First-principles data

formula; system; functional; remark; energy of the segregated solute minus that of the solute on a substitutional site in bulk Ir [eV]
O at the fcc Ir Σ5 (310)[001] symmetric tilt GB; most stable interstitial site, one solute atom per 0.94 nm²; r2SCAN meta-GGA; this method missed its lab check; -1.35